DFT results

- Au$_2$CuSn [P4mm], (110)-oriented surface, 7.5 Å film: PBEsol workfunction 4.67 eV